First-principles data

compound	space group	theory	result	experimental value
Cs₃SrSnCl₇	I4mm	r²SCAN+rVV10	density 3.25 g/cm³; energy above competing phases 34 meV/atom; cohesive energy 3.62 eV/atom	-
ceria (CeO₂)	-	DFT (r2SCAN)	density 7.11 g/cm³; cohesive energy 6.94 eV/atom	density = 7132 kg/m³, or 7.132 g/cm³ (296 K)
Na₃YCl₆	C2	r²SCAN+rVV10	density 2.38 g/cm³; cohesive energy 3.92 eV/atom	-
Rb₂PtAs₂	Cmcm	r²SCAN+rVV10	density 5.73 g/cm³; energy above competing phases -10 meV/atom; cohesive energy 3.38 eV/atom	-
RbAcMo₂O₈	I4̄	DFT (r2SCAN)	density 5.42 g/cm³; energy above competing phases 8 meV/atom; cohesive energy 5.81 eV/atom	-
NiZnP	Pnma	DFT (r2SCAN)	density 6.63 g/cm³; energy above competing phases 106 meV/atom; cohesive energy 3.45 eV/atom; states at Fermi level 0.41 per eV per atom	-
K₂ZrF₆	C2/c	DFT (r2SCAN)	density 3.64 g/cm³; energy above competing phases -12 meV/atom; cohesive energy 5.10 eV/atom	density = 3.48 g/cm³ (298 K)
Sr₄Ti₃GeO₁₂	Im3̄m	DFT (r2SCAN)	density 5.39 g/cm³; energy above competing phases 6 meV/atom; cohesive energy 6.17 eV/atom	-
Zr₃Si₅	P6̄2m	DFT (r2SCAN)	density 5.15 g/cm³; cohesive energy 5.64 eV/atom; states at Fermi level 0.55 per eV per atom	-
CsBr₂F	P4mm	DFT (r2SCAN)	density 3.84 g/cm³	-
ZrTa₄B₁₀	P6̄m2	DFT (r2SCAN)	density 10.38 g/cm³; energy above competing phases 35 meV/atom; cohesive energy 7.40 eV/atom; states at Fermi level 0.09 per eV per atom	-
La₃Bi	Pm3̄m	DFT (PBE)	density 7.93 g/cm³; energy above competing phases 45 meV/atom; cohesive energy 4.33 eV/atom; states at Fermi level 1.34 per eV per atom	-
PdGa₄	Im3̄m	DFT (r2SCAN)	density 6.60 g/cm³; energy above competing phases 223 meV/atom; cohesive energy 3.15 eV/atom; states at Fermi level 0.47 per eV per atom	-
InOF	Fddd	r²SCAN+rVV10	density 6.63 g/cm³; energy above competing phases -17 meV/atom; cohesive energy 4.48 eV/atom	density = 6.6 g/cm³
Pb2MnO6	P312	r²SCAN+U	density 8.53 g/cm³; energy above competing phases 102 meV/atom	-
double perovskite Ba₂MgWO₆	-	DFT (r2SCAN)	density 7.20 g/cm³; energy above competing phases -54 meV/atom; cohesive energy 6.09 eV/atom	-